{"formula": "cluster of 3 Sn atoms on bare CoSi2(111) ending in Si-Co-Si", "case": "lowest flat-lying form", "xc": "r2SCAN+rVV10", "shortest Sn-Sn distance within the cluster [Å]": 3.11, "shortest distance to a surface Co atom [Å]": 2.69, "net Bader charge on the cluster [e]": 1.08, "net Hirshfeld spin moment on the cluster [μB]": 0.0, "adhesion energy against the free cluster frozen in this shape (positive if bound) [eV]": 8.17}
{"formula": "a 5-atom Sn cluster on Rh(111)", "case": "lowest heaped or upright form", "xc": "GGA-PBEsol", "shortest Sn-Sn distance within the cluster [Å]": 3.05, "shortest distance to a surface Rh atom [Å]": 2.55, "net Bader charge on the cluster [e]": 1.67, "net Hirshfeld spin moment on the cluster [μB]": 0.0, "adhesion energy against the free cluster frozen in this shape (positive if bound) [eV]": 11.81}